Simulation summary

Calculations on the reaction Si-CH3 + H2 → Si-H + CH4 of one molecule with one Si-CH3 bond in organosilicate glass (SiCOH) with one methyl group to three Si (modelled as Si30C10O55H30) (at one 1.84 Å bond picked for a low transition state, with the attacked Si bonded to 3 O and 1 C, and the leaving C to 3 H and 1 Si at angles of 109°, 110° and 115° to the bond) with r2SCAN+rVV10 (remark: this method missed its lab check on reaction energies; the glass is a bond-switching model) yield a ΔEr (free gas + empty glass → reacted glass + free gaseous byproduct, < 0 if favorable) of -0.11 eV.